Computed values

Calculations on the (110) surface of LiNiAl2 (space group Fm-3m) (8.3 Å film) with GGA-PBE yield a workfunction of 3.62 eV.